First-principles data

Task: estimate the HISS result for the Ti$_3$Cu$_2$Al$_4$(001) surface (space group C2/m) (13.5-Å-thick slab).
Answer: calculated band gap E$_g$ 0.00 eV

Task: estimate the PET-MAD-S 1.6 (machine-learned potential) result for SrRu2O6 (space group P-31m).
Answer: cell volume per atom 13.6 Å³/atom

Task: estimate the r2SCAN result for Nb$_2$CuAl$_3$ (space group R$\bar{3}$m).
Answer: unit-cell parameter a 5.128 angstrom and lattice constant c 11.91 angstrom

Q: What does CHGNet 0.3.0 (machine-learned potential) give for UCuSb$_2$ (space group P4/nmm)?
A: The cell volume per atom is 22.4 Å³/atom.

Q: What does r2SCAN give for Rh substituting for Co in Mn2CoAl (space group F-43m) (1 in 8)?
A: The substitution energy E$_{sub}$ is -1.12 eV.

Q: What does r2SCAN give for the InAl$_3$PAs$_3$(11$\bar{2}$0) surface (space group P3m1) (4.0-Å-thick slab)?
A: The CBM depth below vacuum is 3.61 eV.

Task: estimate the LDA result for a sheet of h-BN (space group P63/mmc) (1 layer).
Answer: ionization potential 6.09 eV

Task: estimate the HSE06 result for the PbSn$_2$Te$_3$(010) surface (space group Immm) (12.7-Å-thick slab).
Answer: ionization potential 4.38 eV

Q: What does optB86b-vdW give for BaAgSbSe$_3$ (space group P2$_1$/m) (remark: doubtful: it includes the strain energy of another functional's geometry)?
A: The ΔE$_f$ is -0.85 eV per atom.

Task: estimate the PBEsol result for Rb$_2$ReBr$_6$ (space group Fm$\bar{3}$m) (remark: not the ground state).
Answer: maximum local spin moment 2.035 μB

Q: What does r2SCAN give for a (010) film of Hf2TiIrO8 (about 10 Å thick ({110} on the underlying tetragonal axes), with S for the outermost O)?
A: The magnetization M is 0.08 Bohr magnetons per atom.

Q: What does HSE06 give for the MgZn$_2$S$_2$Se(100) surface (space group Imm2) (3.9-Å-thick slab)?
A: The calculated min. direct gap is 3.807 eV.

Task: estimate the PET-OMAD-S (machine-learned potential) result for CaMgAu$_2$ (space group P4/mmm).
Answer: lowest ω$_{opt}$(Γ) (< 0 if imaginary) 62.86 1/cm

Task: estimate the r2SCAN result for Y$_2$Zr$_2$O$_7$ (space group C2/m).
Answer: cell volume per atom 16.3 Å³/atom

Task: estimate the HSE12s result for a (10-10) film of Sc2Co3Al (about 9 Å thick (on the ordered crystal's own axes), with Fe for the outermost Co).
Answer: calculated band gap E$_g$ 0.00 eV

Task: estimate the r2SCAN+SOC result for a neutral tellurium-on-selenium antisite (Te$_{\mathrm{Se}}$) (site 1 of 3) in Nb$_2$Se$_3$Te (space group P$\bar{6}$m2) (supercell of 36 atoms).
Answer: mean density of states in a window of roughly ±0.4 eV centred on E$_F$ 0.764 states/eV per atom

Task: estimate the r2SCAN result for the LaPd$_2$GaGe(100) surface (space group P4/nmm) (8.6-Å-thick slab).
Answer: mean NN distance 2.623 angstrom, slab thickness between the outermost nuclei 6.647 angstrom and shortest interatomic distance 2.451 angstrom

Task: estimate the PBEsol result for Zr$_4$NiZn$_3$ (space group P4/mmm).
Answer: lowest ω$_{opt}$(Γ) (< 0 if imaginary) 60.54 1/cm

Task: estimate the PBEsol result for CoCu$_2$Al$_8$ (space group C2/m).
Answer: mean density of states in a window of roughly ±0.4 eV centred on E$_F$ 0.314 states/eV per atom

Task: estimate the PET-OMat-S (machine-learned potential) result for TiCoNiCu (space group P4mm).
Answer: ΔE$_f$ -0.24 eV per atom

Task: estimate the MACE-MPA-0 (machine-learned potential) result for LaPrSc2Pt4Ge4 (space group C2/m, no. 12).
Answer: cell volume per atom 20.2 Å³/atom

Q: What does r2SCAN give for the MgPt$_2$Zn$_2$Ga$_2$(11$\bar{2}$0) surface (space group R$\bar{3}$m) (4.3-Å-thick slab)?
A: The E$_{surf}$ is 1.04 J/m^2.

Q: What does optB88-vdW give for the Zr$_2$TaMoC$_4$(11$\bar{2}$0) surface (space group R3m) (4.8-Å-thick slab)?
A: The work function is 3.97 eV.

Q: What does PET-OMat-S (machine-learned potential) give for Cu substituting for Hg (site 4 of 4) in Hg7STe6 (space group I-4m2) (1 in 14)?
A: The substitution energy E$_{sub}$ is 0.28 eV.